{"formula": "GaRhF6", "sg": "R-3", "case": "(10-14)-oriented surface, terminated by 2 F over GaRhF2, from the bulk band edges", "xc": "r2SCAN", "ionization potential [eV]": 8.7}
{"formula": "MgMo2O7", "sg": "P21/c", "case": "(001)-oriented surface, terminated by O over half a plane of O and Mo, from the bulk band edges", "xc": "r2SCAN", "ionization potential [eV]": 9.2}
{"formula": "AlCrF6", "sg": "R-3", "case": "(10-14)-oriented surface, terminated by 2 F over AlCrF2, from the bulk band edges", "xc": "r²SCAN+U", "ionization potential [eV]": 9.8}
{"formula": "HgCdS2", "sg": "R3m", "case": "(01-18)-oriented surface, terminated by HgS (out of HgCdS2) over HgCdS2, from the bulk band edges", "xc": "HSE06", "ionization potential [eV]": 6.5}
{"formula": "LuAlO3", "sg": "Pnma", "case": "(100) surface, ending in 2 O over Lu, from the bulk band edges", "xc": "r2SCAN", "ionization potential [eV]": 7.1}
{"formula": "Zn3(HPO4)(SeO3)2·H2O", "sg": "P-1", "case": "(011)-oriented surface, terminated by ZnHSe over O, from the bulk band edges", "xc": "HSE06", "ionization potential [eV]": 7.8}
{"formula": "LiHF2", "sg": "R-3m", "case": "(10-14)-oriented surface, terminated by F over LiH, from the bulk band edges", "xc": "HSE06", "ionization potential [eV]": 11.1}
{"formula": "CuC2NH2Br", "sg": "P-1", "case": "(11-1)-oriented surface, terminated by Cu over NH, from the bulk band edges", "xc": "r²SCAN+rVV10", "ionization potential [eV]": 5.0}
{"formula": "Al2SbAs", "sg": "I-42d", "case": "(110)-oriented surface, terminated by Al over SbAs, from the bulk band edges", "xc": "r²SCAN+rVV10", "ionization potential [eV]": 5.3}
{"formula": "BiOSe", "sg": "I4/mmm", "case": "(112)-oriented surface, terminated by Bi over Se, from the bulk band edges", "xc": "HSE06", "ionization potential [eV]": 4.9}
{"formula": "Sr8RhSi2O14", "sg": "C2", "case": "(20-1) surface, ending in O over SiO, from the bulk band edges", "xc": "r2SCAN", "ionization potential [eV]": 4.7}
{"formula": "Sc7V9O24", "sg": "P1", "case": "(010) surface, ending in Sc over V2O5, from the bulk band edges", "xc": "HSE06", "ionization potential [eV]": 4.5}
{"formula": "Zn2TiO4", "sg": "Imma", "case": "(001)-oriented surface, terminated by Ti2O4 over Zn, from the bulk band edges", "xc": "r2SCAN", "ionization potential [eV]": 6.2}
{"formula": "CsFeCl4", "sg": "Pnma", "case": "(001)-oriented surface, terminated by Cl over Cl and CsCl2, from the bulk band edges", "xc": "r²SCAN+U+rVV10", "ionization potential [eV]": 7.9}
{"formula": "trirutile-type NiTa2O6", "case": "(001)-oriented surface, terminated by half a plane of NiO2 over TaO2, from the bulk band edges", "xc": "r²SCAN+U", "ionization potential [eV]": 6.6}
{"formula": "hexagonal WSi2", "sg": "P6222", "case": "(10-10)-oriented surface, terminated by half a plane of Si over W, from the bulk band edges", "xc": "r2SCAN", "ionization potential [eV]": 4.2}